Simulation summary

Q: What does PET-MAD-S 1.6 (machine-learned potential) give for WCrNi (Imma, #74) (ε_biax = -2% in the (010) plane)?
A: The elastic strain energy is 11.15 meV/atom and the average in-plane stress (tensile positive) is -7.299 GPa.

Task: estimate the r2SCAN result for CuIn2PtO6 (R3, #146).
Answer: DOS within ~0.2 eV of EF 0.389 states/eV per atom, spin polarisation near the Fermi level -100 % and highest spin magnetic moment among all atomic sites 0.605 μ_B

Q: What does r2SCAN give for CuGaBr4 (I-4, #82)?
A: The K0 is 10 GPa.

Q: What does EAM (force field) give for Ti2CuAl (Pmmm, #47) (remark: doubtful: it relaxed to a cell whose proportions differ from the given one's by over 8%)?
A: The lowest zone-center optical phonon frequency (negative if imaginary) is 55.01 cm-1.

Task: estimate the TASK result for La2TaNbO8 (C2) (-0.8% biaxial strain in the (100) plane).
Answer: average electron effective mass 3.13 mₑ

Q: What does r2SCAN give for Ca2Co2CuO5 (Amm2, #38)?
A: The highest spin magnetic moment among all atomic sites is 2.332 μ_B.

Task: estimate the PBEsol result for TiVGe (P-62m, #189).
Answer: DOS within ~0.2 eV of EF 1.047 states/eV per atom, spin polarisation near the Fermi level 43.20 % and highest spin magnetic moment among all atomic sites 0.552 μ_B

Q: What does MS-PBEl give for Mg4Cd3Se5Te2 (R3m, #160)?
A: The computed band gap is 0.0 eV.

Task: estimate the PET-MAD-S 1.6 (machine-learned potential) result for ThBi (P63/mmc, #194).
Answer: lowest zone-center optical phonon frequency (negative if imaginary) 77.72 cm-1

Task: estimate the r2SCAN+rVV10 result for Sn2SiPTe2 (P-4m2).
Answer: volume 25 A^3/atom

Task: estimate the DD-r2SCANH result for C10H10O2S2 (C2/c, #15).
Answer: computed lowest direct bandgap 6.441 eV

Task: estimate the PET-OMat-S (machine-learned potential) result for BaMoAsO6 (P-31c).
Answer: vt (polycrystal) 2.728 km/s and θD from elastic constants 368.1 K

Q: What does PBEsol give for BeHg3SeTe3 (Amm2, #38) (remark: without LO-TO splitting)?
A: The highest-frequency Γ mode without LO–TO splitting is 438 cm-1.

Q: What does evGW0@r2SCAN give for tetragonal BiOBr (-4.5% biaxial strain parallel to (001), zero out-of-plane strain)?
A: The computed lowest direct bandgap is 4.529 eV and the median of the energy distribution of optical transitions is 7.632 eV.
Experimentally, unstrained BiOBr (P4/nmm) has a smallest direct gap of 3.0 eV (293 K, optical absorption).

Q: What does r2SCAN give for RhAuCu4 (Pmmm) (+3% biaxial strain in the (001) plane) (remark: doubtful)?
A: The elastic strain energy is 10.67 meV/atom.

Task: estimate the PET-OMat-S+D3(BJ) (machine-learned potential) result for AgZnCdTlS4 (Aem2, #39).
Answer: K0 59 GPa